Calculated properties

We ran PBEsol on MgScCu2 [Immm] and found that its volume is 15.7 Å³ per atom. When Au3Zn2Al [Cmmm] (P = 5 GPa) is calculated with PBEsol, the density of states within about 0.2 eV of the Fermi level is 0.208 states/eV per atom. We ran r²SCAN on ordered AlP0.5Sb0.5 [R3m] (same cell size and shape as Ga2PSb) and found that its mean distance to the nearest neighbour is 2.457 Å and its mean distance from the Al site to its 4 nearest neighbours is 2.516 Å. We ran r2SCAN+rVV10 on Ba2Pb2SbSe2Br [I4/mmm] and found that its theoretical band gap is 0.53 eV. When Mo2MnVPt4 [Cmmm] is calculated with MS-B86bl (remark: doubtful: it includes the strain energy of another functional's geometry), the formation energy is -0.44 eV per atom. We ran PBEsol on Zr2Pt2GaSb [I-42d] (+2.4% axial strain in the [110] direction) and found that its volume is 20.5 Å³ per atom. We ran optB88-vdW on CaRhN [P4/mmm] and found that its theoretical band gap is 0.00 eV. When alpha-SnSe [Pnma] (+4.5% shear strain between [010] and [100]) is calculated with optB88-vdW (remark: without LO-TO splitting), the highest zone-center phonon frequency is 175 cm⁻¹. We ran r²SCAN on RbAuS [Cmcm] (same cell size and shape as CsAuS) and found that its theoretical band gap is 2.25 eV. We ran LDA on Sr5Al [R32] (on the lattice of Sr5Mg) and found that its theoretical band gap is 0.00 eV. When NaCa4B3N6 [Im-3m] is calculated with r²SCAN, the formation energy is -1.32 eV per atom. When CuCNSe [R3m] is calculated with vdW-DF-cx (remark: without LO-TO splitting), the highest zone-center phonon frequency is 2132 cm⁻¹.